Simulation summary

r2SCAN+rVV10 run on isolated slab with 8 metal-atom layers built from bulk ferroelectric Pca21 HfO2 in the (011) orientation, P along c, 2 F⁻ adsorbed on the P+ surface and 2 F substituting for O on the P− surface per 37 Å² (remark: not checked against measurements; it may have no barrier to the lower form; only metastable) finished: vacuum level of the positively polarized surface relative to the negatively polarized surface = 0.35 eV
r2SCAN+rVV10 run on a free-standing (011) film of 6 cation layers cut from polar orthorhombic (Pca21) Hf0.5Zr0.5O2, polar axis c, Hf and Zr in alternate planes, bare (remark: not checked against measurements; it may have no barrier to the lower form; only metastable) finished: vacuum level of the positively polarized surface relative to the negatively polarized surface = -0.68 eV
LDA on r2SCAN+rVV10 geometries run on a free-standing (011) film of 8 cation layers cut from polar orthorhombic (Pca21) ZrO2, polar axis c, with 1 × (F⁻ added on the positive face and H⁺ added on the negative face) per 38 Å² cell (remark: not checked against measurements; sensitive to the arrangement of H) finished: vacuum level of the positively polarized surface relative to the negatively polarized surface = 2.23 eV